Calculated properties

transition-state theory on optB88-vdW//r²SCAN+rVV10 predicts that the reaction CH3O3S* → CH3O2S* + O* at a full inhibitor layer of methanesulfonic acid (bound by MeSO3H → CH3SO3* + ½ H2; 5.6 per nm²) on bare TiN(100) (1.78 nm² cell) (remark: r2SCAN+rVV10 missed its lab check on layers' densities and losses; the products may lie far above their lowest places; with estimated vibrations) has a log10 of the backward rate constant (s⁻¹) at 250 °C of 9.9.
transition-state theory on r²SCAN+rVV10 predicts that the reaction [C2H3O2]* + HfCp2Me2 → Me* + [C2H3O2]Hf(C5H5)2Me* (HfCp2Me2 = bis(cyclopentadienyl)dimethylhafnium) at a full inhibitor layer of acetic acid (bound by AcOH → C2H3O2* + ½ H2; 6.7 per nm²) on clean Cu(111) (1.48 nm² cell, gas at 10 Pa) (remark: not checked against measurements; a product has no bond to the surface, and might desorb; with estimated vibrations) has a log10 of the backward rate constant (s⁻¹) at 250 °C of -8.3.
transition-state theory on r²SCAN+rVV10 gives the reaction [C4H9S]* + MoO2Cl2 → Cl* + [C4H9S]MoO2Cl* at a full inhibitor layer of butanethiol (bound by BuSH → C4H9S* + ½ H2; 6.1 per nm²) on clean W(110) (1.48 nm² cell, gas at 10 Pa) (remark: not checked against measurements; from a constrained structure, not a true saddle; the top may be a constrained point on the way into the layer; with estimated vibrations) a log10 of the backward rate constant (s⁻¹) at 400 °C of -6.9 and a log10 of the reactive sticking probability at 400 °C of -16.1.